formula	system	theory	remark	reaction energy of filling the O vacancy (negative if favourable) (from ½F2, charge 0 when empty and +1 when filled, Fermi level at the conduction band minimum) [eV]	reaction energy of filling the O vacancy (negative if favourable) (from ½F2, charge +2 when empty and +1 when filled, Fermi level at the conduction band minimum) [eV]
substitutional F at the O site in amorphous InGaZnO4	at an O site originally bonded to Ga at 2.02 Å, In at 2.11 Å, In at 2.16 Å, In at 2.29 Å	HSE06 (relaxed in HSE06)	a learned potential made the glass; not checked against measurements; one site in one model	-4.61	-4.05